HSE gives the (10-10) surface of BaTiV2O8 (space group P-3m1) (14.3 Å film) a mean nearest-neighbour (NN) spacing of 1.761 Å, a slab thickness d between the centres of the outermost atoms of 13.27 Å and a minimum interatomic distance of 1.553 Å.
GGA-PBEsol predicts that tetragonal AlW2V3 (space group P4/mmm) has an incompressibility of 211 GPa.
PBEsol+DMFT gives TiAlCl6 (space group R-3) a computed energy band gap of 0.80 eV.
vdW-DF2 predicts that a neutral Co-on-Al antisite (CoAl) (site 1 of 2) in orthorhombic Al2Co5Ir (space group Amm2) (32-atom cell, μi = μi(pure element)) (remark: doubtful: it includes the strain energy of another functional's geometry) has a formation enthalpy of 0.94 eV.